Calculated properties

Calculations on NbMn2Al [Fm-3m] (on the lattice of NbRu2Al) with AM05 yield a magnetic moment of 0.5 μB per atom. With MACE-MPA-0 (machine-learned potential), we obtain for Fe6PtNi [P4/mmm] (-2.25% biaxial strain in the (110) plane, other dimensions held) an energy relative to the unstrained cell of 17.61 meV/atom and a mean in-plane stress, positive in tension of -10.49 GPa. Calculations on ordered Sn0.5Si0.5O2 [P2] (-3% uniaxial strain along [010]) with PBEsol yield an energy relative to the unstrained cell of 1.402 meV/atom and a uniaxial stress, positive in tension of -0.889 GPa. Calculations on Nb4CN3 [Pmmm] with SevenNet-0 (machine-learned potential) (remark: without LO-TO splitting) yield a highest zone-center phonon of 590 cm⁻¹. With PBEsol, we obtain for In5AlP6 [Cm] (-2% uniaxial strain along [001]) a lattice constant a of 18.04 Å, a lattice constant b of 4.111 Å, a lattice constant c of 8.056 Å, a density of 4.488 g/cm³, a mean distance to the nearest neighbour of 2.472 Å and a shortest distance from P to its first shell of neighbours of 2.366 Å. Calculations on InGa2Al3N6 [P3m1] with PBE+SOC yield an electron effective mass of 0.22 electron masses. With MACE-MPA-0 (machine-learned potential), we obtain for ordered Cd0.25Zn0.75Se [P-43m] (+0.8% biaxial strain in the (001) plane) a volume of 25 Å³ per atom. With PBEsol, we obtain for Cd5ZnS6 [P3m1] (+1% biaxial strain in the (0001) plane) a lowest optical phonon at the zone centre (negative if imaginary) of 27.06 cm⁻¹. With GFN1-xTB (tight binding), we obtain for GeSi3 [Pmm2] (at 2 GPa) (remark: doubtful: the gap is so narrow that the bands may be inverted) an electron effective mass of 0.32 electron masses. With LDA, we obtain for CdSiSe2 [P-6m2] (-3% uniaxial strain along [0001]) a density of states within about 0.2 eV of the Fermi level of 0.258 states/eV per atom, an energy relative to the unstrained cell of 4.397 meV/atom and a uniaxial stress, positive in tension of -1.583 GPa. Calculations on Ba2ZrTiO6 [Fm-3m] (+3% uniaxial strain along [001], other dimensions held) with LDA yield an energy relative to the unstrained cell of 10.95 meV/atom and a uniaxial stress, positive in tension of 8.866 GPa. Calculations on NiRuCuAl [F-43m] with PBE yield a formation energy of -0.1 eV per atom. Calculations on CdSnO2 [P4mm] with rVV10 yield a volume of 18 Å³ per atom. With PBE, we obtain for β-Ge3N4 (started as P63/m) (remark: doubtful: it includes the strain energy of another functional's geometry) an energy relative to the P31c structure of 2.44 meV/atom. In experiments on unstrained SiC (phase not stated), the electron mass is 0.6 m_e. With GFN1-xTB (tight binding), we obtain for 24R-SiC [R3m] (+1.5% uniaxial strain along [11-20], other dimensions held) an electron effective mass of 0.59 electron masses. Calculations on Na3VGe2O7 [P63/mmc] with PBE+U yield a volume of 15 Å³ per atom. Calculations on HfTi5O6 [P-6] with PET-OMat-S (machine-learned potential) (remark: without LO-TO splitting) yield a highest zone-center phonon of 570 cm⁻¹. With r2SCAN, we obtain for HfMo [Pm-3m] (on the lattice of TiMo) (remark: without LO-TO splitting) a highest zone-center phonon of 221 cm⁻¹. Calculations on Co2AgAu [P-6m2] with r2SCAN yield a density of states within about 0.2 eV of the Fermi level of 0.626 states/eV per atom, a spin polarisation near the Fermi level of -55.91 % and a largest spin moment on one atom of 2.050 μB. Calculations on Fe4Co3Pt [P4/mmm] (on the lattice of Fe4Co3Ni) with PBEsol yield a density of states within about 0.2 eV of the Fermi level of 0.959 states/eV per atom, a spin polarisation near the Fermi level of -70.04 % and a largest spin moment on one atom of 2.672 μB. Calculations on HfTiVN3 [P3m1] (on the lattice of HfTiNbN3) with PBE yield a density of states within about 0.2 eV of the Fermi level of 0.551 states/eV per atom. Calculations on GeSi3O8 [P321] (P321 order with 50% unlike pairs) with r2SCAN yield a volume of 16 Å³ per atom. Calculations on ordered Hf0.75Zr0.25O2 [C2/m] (-3% biaxial strain in the (001) plane, other dimensions held) with LDA yield an electron effective mass of 0.62 electron masses. Calculations on CdSnSTe [R3m] with LDA yield a formation energy of -0.4 eV per atom. With GFN1-xTB (tight binding), we obtain for Si4Ge3Sn [Pm] (-1.5% biaxial strain in the (100) plane) an energy relative to the unstrained cell of 5.546 meV/atom and a mean in-plane stress, positive in tension of -2.527 GPa. With r2SCAN, we obtain for InGa3Al4N8 [Cm] (+1.5% uniaxial strain along [001]) an electron effective mass of 0.24 electron masses. Calculations on Fe3Co4Ni5 [P2/m] (+1.5% shear strain between [001] and [010]) with MEAM (force field) yield an energy relative to the unstrained cell of 0.897 meV/atom and a shear stress of 1.701 GPa. Calculations on MnFePt2 [P4/mmm] with PET-OMat-S (machine-learned potential) yield a formation energy of -0.3 eV per atom. Calculations on TiMoGe2Si2 [C2] (+1.2% biaxial strain in the (100) plane) with PBEsol yield a density of states within about 0.2 eV of the Fermi level of 0.450 states/eV per atom, an energy relative to the unstrained cell of 4.029 meV/atom and a mean in-plane stress, positive in tension of 3.993 GPa. With SevenNet-l3i5 (machine-learned potential), we obtain for NiAs-type MoN [P63/mmc] (+2.25% uniaxial strain along [0001], other dimensions held) an energy relative to the unstrained cell of 11.34 meV/atom and a uniaxial stress, positive in tension of 15.41 GPa. With MACE-MPA-0 (machine-learned potential), we obtain for Ga6P5As [Cm] a volume of 21 Å³ per atom. Calculations on CsCl-type CoAl with r2SCAN yield a volume of 11 Å³ per atom.